Relaxed structures from a DFT study of interstitial Zn near the interface of amorphous Al2O3 on amorphous InGa3Zn2O8

They can include metastable forms and reference structures, such as a clean host or a free molecule. Learned potentials proposed many of the starting structures, and made any amorphous part.

A periodic cell (Al52Ga30In10O158Zn21, charge +2), relaxed in r2SCAN:
271
Lattice="11 0 0 0 11 0 0 0 25.3497" pbc="T T T"
Ga 8.316 3.879 0.137
O 0.265 9.925 0.217
In 2.476 3.885 0.427
O 7.843 8.833 0.493
Zn 3.595 0.709 0.68
Ga 9.61 9.148 0.833
Ga 5.496 5.148 1.009
O 6.036 7.01 1.024
Zn 7.99 1.057 1.131
O 3.653 5.502 1.127
Ga 3.171 7.301 1.078
O 5.722 3.205 1.205
O 8.817 5.37 1.331
In 10.914 6.162 1.291
O 1.38 7.755 1.252
O 8.868 2.828 1.605
O 2.958 2.312 1.701
Zn 7.974 7.091 1.653
O 3.269 10.107 1.692
O 0.312 0.941 1.78
Zn 10.826 2.828 1.833
Zn 1.393 9.949 1.862
O 6.381 0.503 2.146
O 8.981 10.597 2.051
O 9.831 7.835 2.276
O 0.653 4.458 2.406
Ga 5.94 2.174 2.682
O 3.913 7.784 2.736
O 5.938 5.339 2.907
Zn 8.255 4.215 3.07
Ga 5.588 7.158 3.242
Ga 10.236 0.325 3.255
O 7.277 7.942 3.369
Ga 3.796 9.831 3.414
In 7.223 10.055 3.376
Ga 2.751 2.006 3.471
O 0.379 9.829 3.603
O 4.571 2.501 3.929
O 7.281 2.659 3.86
O 0.924 6.705 3.916
Ga 10.758 8.09 3.869
O 2.796 0.318 4.085
Zn 4.704 4.531 4.07
Ga 1.202 4.787 4.144
O 10.047 1.865 4.265
O 5.382 9.777 4.319
Zn 2.779 7.115 4.365
O 1.723 2.939 4.621
O 3.036 5.21 4.748
O 8.515 5.229 4.672
Zn 8.271 7.051 4.745
O 8.671 10.743 4.792
O 2.933 8.907 5.004
Ga 8.277 1.641 5.065
O 5.14 7.207 5.114
Zn 1.6 10.357 5.163
O 9.78 8.01 5.448
Ga 5.352 2.377 5.65
O 5.774 4.169 5.783
Zn 10.701 2.825 5.881
O 0.475 4.646 5.892
Ga 4.607 8.847 5.934
O 6.621 1.105 5.951
Zn 4.735 5.904 6.424
O 8.759 2.752 6.538
In 2.394 3.829 6.609
In 7.684 4.726 6.579
O 0.458 10.233 6.643
In 9.176 9.701 6.671
O 3.928 2.346 6.807
Zn 10.743 6.214 6.774
O 4.518 10.439 6.939
O 7.123 9.193 7.111
Ga 6.293 10.815 7.28
O 1.38 7.036 7.359
O 0.934 2.385 7.482
O 9.142 5.774 7.582
O 6.244 6.078 7.645
Zn 1.457 0.507 7.834
O 3.621 5.082 7.778
O 4.192 8.059 7.773
Ga 0.847 8.693 7.757
O 8.946 0.217 8.16
O 10.097 8.677 8.354
Ga 4.458 1.912 8.513
In 8.081 2.137 8.533
O 6.153 1.147 8.62
Zn 2.892 6.71 8.729
Ga 3.857 9.807 8.657
O 7.127 3.997 8.773
In 6.19 7.855 8.776
O 1.984 9.626 8.788
Ga 5.396 4.854 8.912
O 3.199 0.706 8.951
Ga 0.38 2.734 9.256
Zn 8.814 5.107 9.358
O 9.649 3.223 9.564
O 5.505 9.713 9.585
O 4.554 3.303 9.697
O 0.271 0.885 9.776
O 1.633 3.967 9.809
Ga 9.505 7.888 9.886
Ga 9.611 10.962 9.896
O 4.853 6.312 9.967
O 7.779 7.32 9.978
Zn 1.948 0.082 10.412
O 10.059 6.235 10.443
Zn 6.302 0.216 10.553
O 8.197 1.028 10.585
O 2.044 6.972 10.555
Ga 3.1 3.367 10.834
O 9.843 9.449 10.959
In 0.77 5.405 11.213
O 3.036 9.781 11.252
O 2.477 1.769 11.508
In 9.188 2.604 11.722
Zn 7.898 6.34 11.76
Ga 4.495 6.368 11.783
Ga 2.21 8.293 11.868
O 5.33 1.021 12.025
O 3.537 4.702 12.039
O 0.03 3.545 12.065
O 8.188 4.457 12.095
O 6.124 6.918 12.414
Zn 3.712 0.13 12.511
O 10.311 1.038 12.786
Ga 1.088 1.547 12.771
Ga 9.897 9.113 12.841
O 3.514 7.481 12.942
O 8.538 7.858 12.962
O 0.665 8.346 12.985
O 0.698 5.664 13.303
O 1.992 0.037 13.449
Ga 6.199 1.867 13.376
Ga 6.779 8.265 13.539
O 8.047 2.114 13.606
O 6 3.681 13.635
Zn 4.118 4.131 13.762
Al 7.835 4.107 13.807
O 6.595 10.062 13.753
Al 0.192 4.079 13.858
O 1.4 2.783 14.029
Al 0.746 7.089 14.281
O 9.741 10.033 14.427
Ga 9.471 0.942 14.573
O 9.552 4.032 14.564
O 7.523 5.623 14.771
Al 3.781 7.521 14.785
O 4.235 5.723 14.986
O 5.545 1.378 15.091
O 5.795 7.638 15.074
O 3.419 9.321 15.062
Al 2.046 10.483 15.101
O 2.14 6.846 15.273
O 10.374 7.301 15.33
Al 6.512 10.866 15.294
O 3.336 3.449 15.505
Al 5.905 5.812 15.607
Al 8.809 6.512 15.708
Al 1.539 2.521 15.804
O 0.866 4.314 15.834
Al 2.574 5.159 15.844
O 8.104 0.385 15.903
O 10.585 1.915 15.861
Al 9.993 9.016 15.945
O 2.352 0.954 16.021
O 0.732 9.672 16.017
Al 4.847 2.716 16.145
O 8.304 8.235 16.064
Al 9.875 3.578 16.357
O 5.876 4.147 16.457
O 5.79 9.836 16.503
Al 6.633 8.241 16.717
Al 4.125 9.381 16.703
O 8.178 2.891 16.944
O 9.068 5.202 16.915
O 4.149 7.673 17.016
O 6.758 6.398 17.162
Al 7.394 4.443 17.343
Al 8.075 1.23 17.463
O 4.411 1.963 17.64
O 2.679 5.321 17.594
Al 1.236 9.647 17.744
O 2.997 10.211 17.653
O 1.658 2.585 17.751
Al 2.791 1.039 17.895
Al 2.972 6.998 18.137
O 10.283 9.142 18.085
O 10.437 3.487 18.17
O 1.507 7.98 18.208
O 6.644 0.658 18.332
Al 1.319 4.348 18.344
O 6.959 8.585 18.44
O 9.463 0.826 18.489
Al 0.032 1.817 18.522
O 1.016 0.228 18.572
O 0.249 5.746 18.603
Al 9.58 5.075 18.916
Al 7.364 6.88 18.9
Al 10.865 7.465 18.918
O 7.612 4.805 19.068
O 9.11 6.886 19.057
Al 5.23 1.603 19.194
Al 6.495 10.113 19.35
Al 9.544 10.25 19.347
O 3.51 0.972 19.66
O 4.879 9.387 19.73
O 3.567 6.83 19.776
O 5.999 2.993 20.116
O 2.019 4.252 20.077
O 6.085 6.499 20.083
O 0.585 1.909 20.237
O 8.044 10.059 20.255
Al 1.101 0.161 20.468
Al 6.275 4.76 20.482
O 5.826 0.535 20.634
O 9.904 4.693 20.638
O 0.295 7.545 20.641
O 2.249 9.768 20.623
Al 5.017 7.856 20.678
Al 3.918 10.541 20.69
Al 3.04 5.534 20.827
O 10.549 10.334 20.764
Al 1.403 3.039 21.245
Al 6.634 1.922 21.458
O 4.488 4.744 21.512
Al 0.144 5.862 21.452
Al 1.826 8.165 21.523
O 6.321 8.539 21.774
O 1.868 6.256 21.915
O 3.683 8.114 21.939
Al 7.679 9.562 21.923
O 8.322 2.357 21.985
O 7.281 4.891 22.001
Al 8.998 4.257 22.125
O 2.794 2.443 22.234
O 1.104 0.416 22.281
O 0.501 3.948 22.416
O 4.027 10.912 22.521
Al 10.725 10.194 22.578
Al 4.193 3.425 22.661
O 9.906 6.052 22.688
O 9.193 9.082 22.746
O 5.693 2.512 22.839
O 7.188 0.059 22.928
Al 2.585 0.828 23.05
O 0.906 8.835 23.031
Al 8.472 1.312 23.44
Al 6.66 5.733 23.425
Al 9.371 7.466 23.497
Al 4.246 8.027 23.562
Al 5.477 10.829 23.613
O 10.009 0.51 23.885
O 9.326 3.901 23.939
O 5.271 6.664 23.865
O 7.751 6.997 23.985
Al 0.087 4.01 24.084
O 5.409 9.203 24.312
O 4.069 3.569 24.417
O 2.131 0.634 24.711
Al 5.727 2.653 24.745
O 2.901 8.018 24.705
O 7.585 2.018 24.823
O 6.641 4.537 24.793
Al 1.082 8.386 24.776
O 5.106 0.967 24.889
Al 6.556 7.977 24.926
O 10.358 7.658 24.967
O 0.952 5.201 25.052
Al 0.413 0.816 25.202
O 0.485 2.652 25.161

A periodic cell (Al52Ga30In10O158Zn21), relaxed in r2SCAN:
271
Lattice="11 0 0 0 11 0 0 0 25.3497" pbc="T T T"
O 7.871 9.383 0.154
Ga 8.182 3.716 0.325
O 0.271 9.859 0.29
In 2.494 3.841 0.533
Zn 3.592 0.572 0.687
O 5.548 7.223 0.657
Zn 7.591 0.313 0.767
Ga 5.497 5.276 0.922
Ga 3.457 7.411 0.975
Ga 9.558 9.059 0.969
O 8.97 5.384 1.116
O 3.635 5.494 1.079
O 1.506 7.715 1.143
O 5.895 3.16 1.186
O 3.301 9.929 1.639
O 3.06 2.191 1.686
O 8.967 2.731 1.664
In 0.254 6.138 1.682
Zn 10.896 2.729 1.833
O 0.378 0.848 1.851
Zn 1.413 9.781 1.952
O 8.977 10.51 2.131
O 6.252 0.297 2.171
O 0.976 4.259 2.346
O 9.877 7.733 2.33
Ga 6.034 2.044 2.625
O 5.991 5.498 2.747
Zn 8.285 6.355 2.753
O 3.922 7.737 2.796
O 7.245 7.979 3.001
Ga 10.239 0.279 3.287
Zn 8.745 3.572 3.381
Ga 5.632 7.26 3.381
Ga 3.843 9.724 3.402
Ga 2.864 1.922 3.482
In 7.273 9.982 3.51
O 0.371 9.741 3.648
O 0.91 6.591 3.763
O 7.279 2.386 3.947
O 4.665 2.482 3.874
Zn 4.828 4.527 3.92
O 2.841 0.205 4.021
Ga 10.683 8.009 4.02
Ga 1.361 4.631 4.154
O 10.017 1.895 4.271
O 8.732 5.222 4.274
Zn 2.777 7.048 4.34
O 5.402 9.662 4.371
O 1.822 2.82 4.658
O 3.138 5.16 4.666
O 8.778 10.658 4.867
O 2.946 8.812 5.047
Ga 8.319 1.484 5.24
O 5.201 7.159 5.191
Zn 1.638 10.279 5.164
Ga 5.521 2.393 5.583
O 5.936 4.21 5.604
O 10.057 7.92 5.696
O 0.565 4.641 5.854
Zn 10.691 2.867 5.956
Ga 4.618 8.791 5.994
O 6.662 1.028 6.067
In 7.845 4.989 6.218
Zn 4.846 5.777 6.425
O 8.735 2.84 6.51
In 2.464 3.782 6.645
Zn 10.803 6.262 6.679
In 9.177 9.557 6.726
O 0.589 10.241 6.724
O 4.086 2.375 6.759
O 4.551 10.399 6.992
O 7.135 9.119 7.197
Ga 6.334 10.755 7.415
O 0.951 2.412 7.492
O 9.243 5.653 7.524
O 1.393 7.007 7.515
O 6.368 5.955 7.652
Zn 1.523 0.552 7.788
O 3.696 5.042 7.778
O 4.256 8.009 7.794
Ga 0.892 8.698 7.824
O 8.88 0.241 8.094
Ga 4.473 1.879 8.481
In 8.055 2.212 8.509
O 10.154 8.833 8.521
O 6.159 1.139 8.695
Zn 2.97 6.678 8.708
Ga 3.889 9.752 8.69
In 6.237 7.783 8.769
O 3.171 0.695 8.918
Ga 5.503 4.793 8.978
O 2.065 9.474 8.962
O 7.167 3.979 9.201
Ga 0.39 2.716 9.272
Zn 8.814 5.128 9.31
O 9.668 3.205 9.557
O 5.54 9.68 9.614
O 4.546 3.256 9.692
O 0.268 0.854 9.774
O 1.663 3.955 9.8
Ga 9.603 10.914 9.808
O 4.908 6.283 9.949
O 7.837 7.244 9.986
Ga 9.549 7.886 9.968
Zn 1.928 0.025 10.388
O 10.184 6.231 10.363
Zn 6.323 0.218 10.579
O 8.216 0.985 10.59
O 2.306 6.934 10.703
Ga 3.118 3.342 10.822
O 9.788 9.463 11.032
In 0.866 5.424 11.168
O 3.054 9.834 11.358
O 2.461 1.777 11.541
In 9.124 2.607 11.653
Ga 4.334 6.429 11.711
Zn 7.765 6.307 11.75
Ga 2.217 8.356 11.947
O 5.33 1.065 12.041
O 0.012 3.536 11.975
O 3.492 4.699 12.038
O 8.232 4.489 12.172
O 6.012 6.945 12.388
Zn 3.681 0.238 12.528
Ga 1.06 1.611 12.79
O 10.279 1.133 12.863
Ga 9.828 9.103 12.874
O 3.476 7.503 13.037
O 8.477 7.827 13.007
O 0.636 8.361 13.012
O 0.663 5.668 13.293
Ga 6.174 1.915 13.389
O 1.954 0.112 13.485
Ga 6.702 8.265 13.509
O 8.016 2.163 13.646
O 5.973 3.722 13.681
Al 0.064 4.086 13.678
Al 7.825 4.106 13.845
Zn 4.096 4.197 13.757
O 6.556 10.059 13.762
O 1.28 2.881 14.083
Al 0.732 7.087 14.28
O 9.702 10.052 14.449
Ga 9.451 0.979 14.596
O 9.563 4.079 14.602
O 7.501 5.619 14.808
Al 3.748 7.535 14.845
O 4.202 5.737 15.042
O 5.508 1.394 15.103
O 5.776 7.638 15.092
O 3.391 9.351 15.092
Al 2.028 10.524 15.109
O 2.097 6.837 15.314
O 10.362 7.323 15.33
Al 6.481 10.882 15.286
O 3.294 3.469 15.504
Al 5.879 5.811 15.618
Al 8.801 6.532 15.687
Al 1.483 2.558 15.839
O 8.066 0.42 15.897
O 10.565 1.945 15.944
Al 2.56 5.165 15.897
Al 9.974 9.035 15.949
O 2.324 0.997 16.028
O 0.717 9.699 16.008
Al 4.809 2.739 16.143
O 0.861 4.331 16.127
O 8.29 8.237 16.085
Al 9.896 3.645 16.387
O 5.848 4.153 16.482
O 5.779 9.848 16.511
Al 6.614 8.238 16.705
Al 4.108 9.418 16.721
O 8.168 2.944 16.93
O 9.056 5.257 16.934
O 4.105 7.706 17.015
O 6.714 6.396 17.183
Al 7.377 4.482 17.343
Al 8.03 1.285 17.441
O 2.696 5.346 17.645
O 4.375 2.008 17.651
Al 1.23 9.682 17.721
O 2.978 10.26 17.656
O 1.625 2.582 17.786
Al 2.76 1.086 17.895
O 10.242 9.174 18.039
Al 2.938 7.028 18.142
O 10.387 3.539 18.23
Al 1.236 4.387 18.25
O 1.479 8.021 18.198
O 6.592 0.699 18.296
O 9.425 0.878 18.447
O 6.899 8.572 18.435
O 0.965 0.244 18.539
Al 10.995 1.849 18.471
O 0.21 5.815 18.619
Al 9.546 5.133 18.934
Al 7.317 6.881 18.915
Al 10.818 7.532 18.877
O 7.61 4.825 19.078
O 9.066 6.943 19.079
Al 5.207 1.635 19.194
Al 6.428 10.12 19.274
Al 9.533 10.314 19.29
O 4.797 9.399 19.641
O 3.461 1.017 19.665
O 3.514 6.844 19.784
O 6.058 2.958 20.14
O 1.889 4.258 20.065
O 6.046 6.478 20.099
O 8.007 10.156 20.135
O 0.514 1.923 20.191
Al 1.075 0.21 20.414
Al 6.265 4.741 20.526
O 5.768 0.51 20.6
O 0.236 7.697 20.608
Al 4.961 7.862 20.622
O 2.2 9.811 20.575
Al 3.874 10.556 20.648
O 9.861 4.854 20.698
O 10.518 10.401 20.716
Al 2.959 5.503 20.778
Al 1.278 3.055 21.23
O 4.407 4.639 21.376
Al 0.005 6.099 21.41
Al 6.607 1.854 21.497
Al 1.803 8.244 21.503
O 6.301 8.619 21.61
Al 7.593 9.695 21.777
O 1.758 6.253 21.861
O 3.636 8.207 21.881
O 8.341 2.297 22.002
O 7.356 4.844 22.018
Al 9.067 4.03 22.103
O 1.087 0.479 22.223
O 2.671 2.56 22.306
O 0.11 3.629 22.417
O 3.967 0 22.461
Al 10.719 10.296 22.529
O 9.107 9.294 22.596
Al 4.159 3.467 22.678
O 7.099 0.149 22.82
O 5.66 2.522 22.848
O 9.916 6.322 22.787
Al 2.534 0.888 23.043
O 0.845 8.891 23.01
Al 6.69 5.759 23.399
O 5.118 6.398 23.357
Al 9.236 7.795 23.411
Al 8.471 1.252 23.463
Al 4.276 7.891 23.462
Al 5.393 10.807 23.521
O 10.025 0.491 23.88
O 9.264 3.943 24.043
O 7.671 7.151 24.004
Al 0.059 3.713 24.13
O 5.416 9.153 24.124
O 4.053 3.493 24.454
O 2.923 8.001 24.58
O 2.138 0.51 24.686
Al 5.683 2.59 24.763
O 6.659 4.623 24.821
Zn 9.787 5.84 24.769
Al 1.111 8.412 24.763
O 5.136 0.868 24.888
O 7.579 1.913 24.854
O 10.236 7.795 24.911
O 0.748 5.086 25.028
Al 6.624 8.229 25.045
O 0.549 2.482 25.216
Al 0.45 0.668 25.303

A periodic cell (Al52Ga30In10O158Zn21, charge +1, net moment 1 μB), relaxed in r2SCAN:
271
Lattice="11 0 0 0 11 0 0 0 25.3497" pbc="T T T"
Ga 8.318 3.883 0.133
O 0.269 9.928 0.204
In 2.463 3.887 0.445
O 7.85 8.837 0.469
Zn 3.598 0.705 0.684
Ga 9.613 9.154 0.829
Ga 5.494 5.151 1.005
O 6.041 7.006 1
Zn 7.991 1.064 1.131
O 3.653 5.509 1.113
Ga 3.173 7.31 1.075
O 5.719 3.209 1.197
O 1.382 7.757 1.238
O 8.82 5.375 1.319
In 10.923 6.161 1.297
O 8.864 2.832 1.594
O 2.967 2.305 1.697
Zn 7.976 7.097 1.656
O 3.269 10.089 1.673
O 0.314 0.932 1.778
Zn 10.809 2.814 1.87
Zn 1.389 9.967 1.867
O 8.982 10.6 2.035
O 6.375 0.509 2.135
O 9.831 7.839 2.262
O 0.691 4.441 2.377
Ga 5.935 2.179 2.679
O 3.918 7.781 2.733
O 5.94 5.342 2.898
Zn 8.237 4.246 3.07
Ga 10.224 0.315 3.266
Ga 5.591 7.159 3.251
O 7.276 7.951 3.355
Ga 3.798 9.824 3.402
In 7.22 10.068 3.378
Ga 2.754 2.005 3.47
O 0.376 9.821 3.602
O 7.28 2.677 3.843
O 4.57 2.504 3.928
O 0.916 6.696 3.875
Ga 10.744 8.082 3.867
O 2.789 0.308 4.061
Zn 4.71 4.536 4.075
Ga 1.209 4.781 4.131
O 10.048 1.896 4.228
O 5.379 9.78 4.314
Zn 2.762 7.116 4.359
O 1.725 2.939 4.618
O 3.036 5.219 4.74
O 8.505 5.261 4.67
Zn 8.228 7.086 4.79
O 8.696 10.761 4.77
Ga 8.28 1.662 5.048
O 2.938 8.902 4.997
O 5.168 7.208 5.12
Zn 1.603 10.35 5.159
O 9.79 8 5.46
Ga 5.346 2.38 5.654
O 5.773 4.172 5.783
O 6.623 1.105 5.925
Zn 10.703 2.829 5.869
O 0.468 4.657 5.871
Ga 4.613 8.847 5.931
Zn 4.74 5.908 6.428
O 8.759 2.761 6.528
In 2.387 3.844 6.614
In 7.69 4.736 6.577
Zn 10.733 6.235 6.737
In 9.187 9.713 6.671
O 0.472 10.237 6.651
O 3.919 2.347 6.806
O 4.52 10.443 6.934
O 7.126 9.194 7.098
Ga 6.3 10.822 7.261
O 1.377 7.035 7.363
O 0.927 2.394 7.478
O 9.15 5.783 7.589
O 6.252 6.082 7.648
Zn 1.478 0.521 7.812
O 3.628 5.087 7.787
O 4.197 8.059 7.763
Ga 0.852 8.695 7.763
O 8.944 0.223 8.163
O 10.102 8.694 8.371
Ga 4.457 1.913 8.51
In 8.081 2.141 8.527
O 6.152 1.146 8.611
Ga 3.862 9.806 8.649
Zn 2.891 6.717 8.726
O 7.13 4.002 8.785
In 6.199 7.864 8.769
O 1.995 9.608 8.809
O 3.194 0.707 8.949
Ga 5.399 4.856 8.915
Ga 0.376 2.73 9.252
Zn 8.823 5.104 9.353
O 9.647 3.226 9.572
O 5.494 9.708 9.597
O 4.558 3.3 9.704
O 0.266 0.889 9.794
O 1.631 3.963 9.818
Ga 9.506 7.889 9.891
Ga 9.608 10.957 9.898
O 4.855 6.318 9.97
O 7.775 7.34 9.995
Zn 1.936 0.064 10.4
Zn 6.303 0.214 10.546
O 10.043 6.235 10.472
O 8.192 1.023 10.595
O 2.047 6.97 10.566
Ga 3.102 3.364 10.834
O 9.844 9.447 10.976
In 0.769 5.403 11.21
O 3.028 9.787 11.274
O 2.482 1.766 11.52
In 9.179 2.6 11.716
Zn 7.904 6.334 11.754
Ga 4.494 6.37 11.779
Ga 2.209 8.293 11.874
O 5.335 1.021 12.031
O 3.539 4.702 12.042
O 0.024 3.541 12.07
O 8.185 4.451 12.114
O 6.126 6.903 12.428
Zn 3.699 0.153 12.502
O 10.305 1.044 12.805
Ga 1.083 1.551 12.769
Ga 9.895 9.106 12.847
O 3.516 7.479 12.95
O 8.543 7.842 12.987
O 0.668 8.344 13.003
O 0.701 5.658 13.312
Ga 6.2 1.864 13.38
O 1.984 0.046 13.461
Ga 6.78 8.256 13.54
O 8.046 2.115 13.626
O 5.997 3.675 13.661
Al 0.183 4.074 13.848
Zn 4.117 4.131 13.76
Al 7.835 4.099 13.819
O 6.602 10.051 13.764
O 1.389 2.784 14.04
Al 0.748 7.083 14.288
O 9.74 10.027 14.437
Ga 9.472 0.939 14.579
O 9.556 4.035 14.578
O 7.522 5.612 14.789
Al 3.782 7.518 14.784
O 4.234 5.719 14.995
O 5.546 1.371 15.1
O 5.796 7.633 15.082
O 3.416 9.316 15.071
Al 2.044 10.482 15.104
O 2.142 6.842 15.283
O 10.379 7.296 15.342
Al 6.514 10.861 15.299
O 3.335 3.444 15.508
Al 5.903 5.808 15.614
Al 8.813 6.507 15.709
Al 1.536 2.518 15.81
Al 2.577 5.154 15.85
O 8.106 0.38 15.911
O 10.585 1.912 15.879
O 0.87 4.309 15.866
Al 9.994 9.011 15.948
O 2.35 0.951 16.029
O 0.732 9.671 16.024
Al 4.848 2.712 16.145
O 8.306 8.227 16.075
Al 9.88 3.579 16.364
O 5.872 4.144 16.471
O 5.791 9.832 16.509
Al 6.633 8.235 16.722
Al 4.125 9.379 16.708
O 8.179 2.892 16.949
O 9.068 5.202 16.925
O 4.154 7.673 17.028
O 6.754 6.394 17.172
Al 7.393 4.443 17.346
Al 8.075 1.23 17.466
O 4.411 1.96 17.641
O 2.686 5.318 17.6
Al 1.238 9.645 17.749
O 2.997 10.209 17.659
O 1.659 2.581 17.759
Al 2.79 1.038 17.897
Al 2.972 6.996 18.139
O 10.284 9.139 18.092
O 10.437 3.486 18.177
O 1.508 7.978 18.211
O 6.644 0.657 18.333
Al 1.313 4.349 18.333
O 6.959 8.582 18.446
O 9.463 0.827 18.492
Al 0.033 1.816 18.521
O 1.014 0.226 18.575
O 0.245 5.748 18.592
Al 9.579 5.075 18.918
Al 7.363 6.877 18.906
Al 10.864 7.463 18.922
O 7.612 4.803 19.072
O 9.109 6.885 19.067
Al 5.229 1.599 19.193
Al 9.547 10.252 19.35
Al 6.495 10.11 19.354
O 3.508 0.971 19.661
O 4.873 9.387 19.722
O 3.565 6.83 19.778
O 6 2.988 20.112
O 2.01 4.258 20.073
O 6.08 6.494 20.083
O 0.582 1.909 20.238
O 8.047 10.066 20.252
Al 1.101 0.161 20.47
Al 6.269 4.754 20.481
O 5.824 0.531 20.631
O 9.908 4.687 20.637
O 0.3 7.536 20.642
O 2.246 9.766 20.617
Al 5.016 7.856 20.673
Al 3.914 10.537 20.689
Al 3.038 5.532 20.825
O 10.55 10.334 20.767
Al 1.401 3.041 21.242
Al 6.632 1.917 21.458
O 4.484 4.736 21.501
Al 0.15 5.852 21.461
Al 1.825 8.165 21.525
O 6.326 8.546 21.752
O 1.875 6.257 21.92
O 3.685 8.124 21.933
Al 7.683 9.566 21.92
O 8.319 2.355 21.978
O 7.279 4.888 21.994
Al 8.995 4.259 22.123
O 2.793 2.444 22.227
O 1.109 0.416 22.279
O 0.508 3.958 22.414
O 4.026 10.914 22.516
Al 10.727 10.198 22.584
Al 4.188 3.427 22.664
O 9.899 6.053 22.68
O 9.194 9.083 22.74
O 5.688 2.513 22.833
O 7.186 0.062 22.92
O 0.908 8.837 23.026
Al 2.587 0.832 23.051
Al 8.473 1.316 23.438
Al 6.659 5.729 23.42
Al 9.371 7.467 23.495
Al 4.244 8.022 23.557
Al 5.476 10.829 23.609
O 5.262 6.653 23.835
O 10.01 0.512 23.873
O 9.327 3.895 23.928
O 7.746 6.999 23.965
Al 0.088 4.005 24.086
O 5.414 9.197 24.295
O 4.06 3.567 24.417
O 2.133 0.638 24.709
Al 5.724 2.654 24.744
O 2.902 8.021 24.696
O 7.58 2.018 24.814
O 6.642 4.535 24.781
Al 1.083 8.387 24.776
O 5.102 0.966 24.879
Al 6.565 7.98 24.918
O 0.949 5.205 25.04
O 10.361 7.66 24.957
Al 0.416 0.819 25.209
O 0.481 2.65 25.16
